Calculated properties

crystal	space group	case	theory	remark	result	experiment
MnRh	Pm-3m, cubic	-	r²SCAN	doubtful	single-crystal elastic constant C11 275.3 GPa	-
lanthanum diphosphide	Fm-3m, cubic	-	HSEsol	doubtful: the cell is unstable against strain in DFT	single-crystal elastic constant C11 -40.23 GPa; single-crystal elastic constant C12 112.1 GPa; single-crystal elastic constant C44 24.03 GPa	-
NiLaLiSi	F-43m, cubic	-	HSE	doubtful: the cell is unstable against strain in DFT	single-crystal elastic constant C11 165.3 GPa; single-crystal elastic constant C12 48.12 GPa; single-crystal elastic constant C44 -13.99 GPa	-
Zn4Pt4RhIr3Zr4	P-43m, cubic	-	MACE-MPA-0 (machine-learned potential)	-	single-crystal elastic constant C11 119.1 GPa; single-crystal elastic constant C12 200.3 GPa; single-crystal elastic constant C44 68.91 GPa	-
InFe3	Pm-3n, cubic	-	PET-OMat-S (machine-learned potential)	-	single-crystal elastic constant C11 232.0 GPa; single-crystal elastic constant C12 52.25 GPa; single-crystal elastic constant C44 -7.46 GPa	-
ScBiTe3	R3m, rhombohedral	-	PET-OMAD-S (machine-learned potential)	-	single-crystal elastic constant C11 39.83 GPa; single-crystal elastic constant C12 24.80 GPa; single-crystal elastic constant C13 22.86 GPa; single-crystal elastic constant C33 38.86 GPa; single-crystal elastic constant C44 -0.61 GPa	-
RuHfBr6	P-31m, trigonal	on the lattice of HfRuI6	r²SCAN+rVV10	-	single-crystal elastic constant C11 -0.57 GPa; single-crystal elastic constant C12 -1.66 GPa; single-crystal elastic constant C13 -2.88 GPa; single-crystal elastic constant C33 45.68 GPa; single-crystal elastic constant C44 1.50 GPa	-
Cr3HfC2N2	R-3m, rhombohedral	-	PET-OMat-S (machine-learned potential)	not the ground state	single-crystal elastic constant C11 363.2 GPa; single-crystal elastic constant C12 139.2 GPa; single-crystal elastic constant C13 117.5 GPa; single-crystal elastic constant C33 340.9 GPa; single-crystal elastic constant C44 -43.74 GPa	-
Li8Si	I4/mmm, tetragonal	-	PET-OMAD-S (machine-learned potential)	-	single-crystal elastic constant C11 38.51 GPa; single-crystal elastic constant C12 8.11 GPa; single-crystal elastic constant C13 5.52 GPa; single-crystal elastic constant C33 52.93 GPa; single-crystal elastic constant C44 11.84 GPa	-
SnPdF6	R-3m, rhombohedral	on the lattice of PdPbF6	r²SCAN	-	single-crystal elastic constant C11 30.47 GPa; single-crystal elastic constant C12 80.05 GPa; single-crystal elastic constant C13 47.48 GPa; single-crystal elastic constant C33 132.4 GPa; single-crystal elastic constant C44 18.57 GPa	-
NbPd	P4/nmm	-	GGA-PBEsol	doubtful: differences from other cells or methods may come from unequal k-meshes, smearings or other settings	single-crystal elastic constant C11 225.4 GPa; single-crystal elastic constant C12 247.8 GPa; single-crystal elastic constant C13 154.1 GPa; single-crystal elastic constant C33 296.6 GPa; single-crystal elastic constant C44 93.21 GPa	-
CClN	I4mm	-	rVV10	-	single-crystal elastic constant C11 6.38 GPa; single-crystal elastic constant C12 8.25 GPa; single-crystal elastic constant C13 1.46 GPa; single-crystal elastic constant C33 63.42 GPa; single-crystal elastic constant C44 -1.43 GPa	-
face-centered tetragonal indium	-	-	PET-OMat-S (machine-learned potential)	doubtful: the cell's symmetry or starting geometry may have kept it from a lower structure	single-crystal elastic constant C11 55.72 GPa; single-crystal elastic constant C12 17.97 GPa; single-crystal elastic constant C13 31.09 GPa; single-crystal elastic constant C33 48.54 GPa; single-crystal elastic constant C44 22.05 GPa	C11 45 GPa, C12 39.5 GPa (single crystal, 293 K), C13 41.2 GPa (tetragonal, single crystal), C33 45.15 GPa (tetragonal, single crystal, 300 K, adiabatic), C44 6.55 GPa (single crystal, 293 K)
Cs2SiH6	Fm-3m	-	PET-MAD-S 1.6 (machine-learned potential)	-	single-crystal elastic constant C11 16.77 GPa; single-crystal elastic constant C12 15.04 GPa; single-crystal elastic constant C44 -5.91 GPa	-
RhAuMnHf	F-43m, cubic	on the lattice of HfMnIrRh	PET-OMat-S (machine-learned potential)	-	single-crystal elastic constant C11 167.5 GPa; single-crystal elastic constant C12 203.0 GPa; single-crystal elastic constant C44 65.87 GPa	-
AlLuZnS4	I-4, tetragonal	-	PET-OMAD-S+D3(BJ) (machine-learned potential)	-	single-crystal elastic constant C11 113.7 GPa; single-crystal elastic constant C12 31.11 GPa; single-crystal elastic constant C13 28.26 GPa; single-crystal elastic constant C33 33.10 GPa; single-crystal elastic constant C44 16.13 GPa	-